Simulation summary

hybrid DFT (HSE06) run on Rb2Hg(CO3)2 [C2/m, monoclinic] finished: calculated electronic band gap = 2.58 eV